DFT results

- germanium dangling bond with two Si back-bonds and one Ge back-bond near the SiO2/Si0.5Ge0.5(001) interface, Si0.5Ge0.5 relaxed, 0.9 Å into the Si0.5Ge0.5 from interface 1, total charge 0, reaction: Ge• + NH3 → Ge-NH2 + H: LC-ωPBE (remark: one path at one site in one model; the bonds that change differ from those named; the released atom ends up bonded, not free; not checked against measurements) energy of the transition state with respect to the neutral dangling bond plus free NH3 1.30 eV, energy of the final state with respect to the neutral dangling bond plus free NH3 1.08 eV
- a Si dangling bond (backed by three O) near the interface of SiO2 on Si(001) (model 2), 2.6 Å into the amorphous SiO2 from interface 1, total charge 0, reaction: Si• + NH3 → Si-NH2 + H: LC-ωPBE (remark: one path at one site in one model; the bonds that change differ from those named; the released atom ends up bonded, not free; only one step of a longer route, starting from an intermediate; not checked against measurements) energy of the transition state with respect to the neutral dangling bond plus free NH3 0.60 eV, energy of the final state with respect to the neutral dangling bond plus free NH3 -0.70 eV
- silicon dangling bond with two Si neighbors and one O neighbor, near the interface between Si(001) and Al2O3, 0.6 Å into the Si from interface 2, the lower (001) face of Si against Al2O3, total charge 0, reaction: Si• + NH3 → Si-NH2 + H: RPBE (remark: one path at one site in one model; the bonds that change differ from those named; the released atom ends up bonded, not free; not checked against measurements) energy of the transition state with respect to the neutral dangling bond plus free NH3 1.21 eV, energy of the final state with respect to the neutral dangling bond plus free NH3 0.34 eV